At the HSE12 level, Ca4SbAs [P4/mmm] shows a C33 of 90.34 GPa, a C44 of 17.16 GPa, a Poisson's ratio (Hill) of 0.244, a polycrystalline longitudinal sound velocity of 4.734 km s⁻¹, a shear sound speed (polycrystalline) of 2.754 km s⁻¹ and a θ_D^el of 289.7 K.
At the PBEsol level, Mg3IrNi2In3 [P-62m] shows a C33 of 107.9 GPa, a C44 of 43.28 GPa, a Poisson's ratio (Hill) of 0.311, a polycrystalline longitudinal sound velocity of 4.311 km s⁻¹, a shear sound speed (polycrystalline) of 2.256 km s⁻¹ and a θ_D^el of 293.2 K.
According to PBEsol, W2RuCuAl8 [P312] has a C33 of 256.2 GPa, a C44 of 79.34 GPa and a Poisson's ratio (Hill) of 0.382.
According to PBEsol, BaAg2GaGe [I4mm] has a C33 of 94.24 GPa, a C44 of 35.41 GPa, a Poisson's ratio (Hill) of 0.302, a polycrystalline longitudinal sound velocity of 3.758 km s⁻¹, a shear sound speed (polycrystalline) of 2.003 km s⁻¹ and a θ_D^el of 236.7 K.
According to PBEsol, Mo2Al2C [P63/mmc] has a C33 of 373.5 GPa, a C44 of 29.20 GPa, a Poisson's ratio (Hill) of 0.327, a polycrystalline longitudinal sound velocity of 6.249 km s⁻¹, a shear sound speed (polycrystalline) of 3.166 km s⁻¹ and a θ_D^el of 435.4 K.
According to HSE06, Pd2CuSn4 [R-3m] has a C33 of 143.2 GPa, a C44 of 42.77 GPa, a Poisson's ratio (Hill) of 0.328, a polycrystalline longitudinal sound velocity of 3.964 km s⁻¹, a shear sound speed (polycrystalline) of 2.005 km s⁻¹ and a θ_D^el of 243.3 K.
At the HSEsol level, Ca3AlN3 [P4/mmm] shows a C33 of 158.8 GPa, a C44 of 25.24 GPa, a Poisson's ratio (Hill) of 0.298, a polycrystalline longitudinal sound velocity of 6.949 km s⁻¹, a shear sound speed (polycrystalline) of 3.725 km s⁻¹ and a θ_D^el of 492.7 K.
According to PBEsol, NaBaLaCl6 [P3] has a C33 of 56.83 GPa, a C44 of 21.97 GPa, a Poisson's ratio (Hill) of 0.296, a polycrystalline longitudinal sound velocity of 3.978 km s⁻¹, a shear sound speed (polycrystalline) of 2.141 km s⁻¹ and a θ_D^el of 242.6 K.
According to PBEsol, RaPdO3 [P63mc] has a C33 of 181.8 GPa, a C44 of 13.79 GPa, a Poisson's ratio (Hill) of 0.315, a polycrystalline longitudinal sound velocity of 3.617 km s⁻¹, a shear sound speed (polycrystalline) of 1.881 km s⁻¹ and a θ_D^el of 251.3 K.
At the PBEsol level, NbTaRuC [P-6m2] shows a C33 of 494.7 GPa, a C44 of 67.94 GPa, a Poisson's ratio (Hill) of 0.336, a polycrystalline longitudinal sound velocity of 5.806 km s⁻¹, a shear sound speed (polycrystalline) of 2.888 km s⁻¹ and a θ_D^el of 404.9 K.
According to HSE06+D3(BJ), TiMo3S6Te2 [P3m1] has a C33 of 81.55 GPa, a C44 of 20.46 GPa and a Poisson's ratio (Hill) of 0.228.
According to WC, Cs2SCl4Br2 [I4/mmm] has a C33 of 18.28 GPa, a C44 of 8.74 GPa, a Poisson's ratio (Hill) of 0.252, a polycrystalline longitudinal sound velocity of 2.485 km s⁻¹, a shear sound speed (polycrystalline) of 1.431 km s⁻¹ and a θ_D^el of 152.2 K.
At the HSEsol level, Cs2RhF5 [P4/mmm] shows a C33 of 136.2 GPa, a C44 of 12.41 GPa, a maximum zone-centre vibrational frequency of the computational cell of 542.9 cm^-1, a Poisson's ratio (Hill) of 0.263, a polycrystalline longitudinal sound velocity of 3.243 km s⁻¹ and a shear sound speed (polycrystalline) of 1.838 km s⁻¹.
At the HSE06 level, ScRh2PtB [P4/mmm] shows a C33 of 433.7 GPa, a C44 of 68.77 GPa, a Poisson's ratio (Hill) of 0.306, a polycrystalline longitudinal sound velocity of 5.647 km s⁻¹, a shear sound speed (polycrystalline) of 2.984 km s⁻¹ and a θ_D^el of 412.8 K.
According to PBEsol, MgHfAu4Zn2 [P4/mmm] has a C33 of 141.5 GPa, a C44 of 50.79 GPa, a Poisson's ratio (Hill) of 0.403, a polycrystalline longitudinal sound velocity of 3.432 km s⁻¹, a shear sound speed (polycrystalline) of 1.385 km s⁻¹ and a θ_D^el of 182.4 K.
According to PBEsol, ordered Ge0.5Si0.5C [R3m] has a C33 of 491.3 GPa, a C44 of 146.9 GPa, a Poisson's ratio (Hill) of 0.177, an estimated Vickers hardness (empirical correlation) of 25.28 GPa, a polycrystalline longitudinal sound velocity of 9.564 km s⁻¹ and a shear sound speed (polycrystalline) of 5.993 km s⁻¹.
According to PBEsol, Rb2HgSiSe4 [I-42m] has a C33 of 70.78 GPa, a C44 of 6.17 GPa, a Poisson's ratio (Hill) of 0.307, a polycrystalline longitudinal sound velocity of 2.618 km s⁻¹, a shear sound speed (polycrystalline) of 1.382 km s⁻¹ and a θ_D^el of 150.5 K.
At the PBEsol level, LiBeP [P-6m2] shows a C33 of 59.01 GPa, a C44 of 4.31 GPa and a Poisson's ratio (Hill) of 0.291.
According to PBEsol, LaYCu2Ge2 [P-3m1] has a C33 of 109.6 GPa, a C44 of 60.69 GPa, a ħω_p (directional average) of 2.684 eV, a basal-plane Drude plasma energy ħω_p of 3.009 eV, a Drude plasma energy ħω_p along the c axis of 1.869 eV and a direction-averaged ρλ of 31.34 10⁻¹⁶ Ω m².
According to PBEsol, cesium hexafluoroiodate(V) (CsIF6) [R-3m] has a C33 of 14.42 GPa, a C44 of 2.48 GPa and a Poisson's ratio (Hill) of 0.347.
At the PBEsol level, Ca2Pd3Ga [R-3m] shows a C33 of 176.6 GPa, a C44 of 23.78 GPa, a ħω_p (directional average) of 4.431 eV, a basal-plane Drude plasma energy ħω_p of 3.693 eV, a Drude plasma energy ħω_p along the c axis of 5.623 eV and a direction-averaged ρλ of 15.56 10⁻¹⁶ Ω m².
At the PBEsol level, Ba2CN2F2 [P-3m1] shows a C33 of 90.28 GPa, a C44 of 3.59 GPa and a Poisson's ratio (Hill) of 0.410.
According to r²SCAN, MgSnSe2 [R-3m] has a C33 of 97.90 GPa, a C44 of 38.43 GPa, a Poisson's ratio (Hill) of 0.275, a polycrystalline longitudinal sound velocity of 4.434 km s⁻¹, a shear sound speed (polycrystalline) of 2.471 km s⁻¹ and a θ_D^el of 283.4 K.
According to HSE06, Ta5Rh [P4/mmm] has a C33 of 302.3 GPa, a C44 of 87.09 GPa, a Poisson's ratio (Hill) of 0.359, a polycrystalline longitudinal sound velocity of 4.428 km s⁻¹, a shear sound speed (polycrystalline) of 2.074 km s⁻¹ and a θ_D^el of 269.1 K.
At the PBEsol level, HgZn4S3Se2 [R3m] shows a C33 of 131.5 GPa, a C44 of 22.55 GPa, a Poisson's ratio (Hill) of 0.324, a polycrystalline longitudinal sound velocity of 4.321 km s⁻¹, a shear sound speed (polycrystalline) of 2.204 km s⁻¹ and a θ_D^el of 264.3 K.
According to HSE06, LaRhGe [P4/nmm] has a C33 of 50.32 GPa, a C44 of 35.42 GPa, a Poisson's ratio (Hill) of 0.208, a polycrystalline longitudinal sound velocity of 3.888 km s⁻¹, a shear sound speed (polycrystalline) of 2.361 km s⁻¹ and a θ_D^el of 275.7 K.
According to HSE06, HfTiNbN3 [I4mm] has a C33 of 555.1 GPa, a C44 of 107.9 GPa, a Poisson's ratio (Hill) of 0.264, a polycrystalline longitudinal sound velocity of 7.394 km s⁻¹, a shear sound speed (polycrystalline) of 4.189 km s⁻¹ and a θ_D^el of 630.9 K.
At the SG4 level, ScZr2MgN [P4/mmm] shows a C33 of 204.9 GPa, a C44 of 83.56 GPa, a Poisson's ratio (Hill) of 0.223, a polycrystalline longitudinal sound velocity of 6.875 km s⁻¹, a shear sound speed (polycrystalline) of 4.104 km s⁻¹ and a θ_D^el of 516.7 K.
According to rVV10, Ti2Sn2PtS10 [P-3m1] has a C33 of 38.19 GPa, a C44 of 11.22 GPa and a Poisson's ratio (Hill) of 0.256.
According to PBEsol, Y4ScAl5 [P4/mmm] has a C33 of 86.29 GPa, a C44 of 72.99 GPa, a Poisson's ratio (Hill) of 0.266, a polycrystalline longitudinal sound velocity of 5.428 km s⁻¹, a shear sound speed (polycrystalline) of 3.065 km s⁻¹ and a θ_D^el of 363.1 K.
According to r²SCAN, Sc5AlN6 [P-3m1] has a C33 of 473.9 GPa, a C44 of 153.5 GPa, a Poisson's ratio (Hill) of 0.207, a polycrystalline longitudinal sound velocity of 10.09 km s⁻¹, a shear sound speed (polycrystalline) of 6.131 km s⁻¹ and a θ_D^el of 908.6 K.
At the PBEsol level, GeSn10C [P3m1] shows a C33 of 91.97 GPa, a C44 of 19.69 GPa, a Poisson's ratio (Hill) of 0.312, an estimated Vickers hardness (empirical correlation) of 3.007 GPa, a polycrystalline longitudinal sound velocity of 3.562 km s⁻¹ and a shear sound speed (polycrystalline) of 1.862 km s⁻¹.